DFT-r2SCAN gives K1 O4 Rb2 Tc1 (space group I-4, no. 82) a mean electron mass of 1.75 electron masses.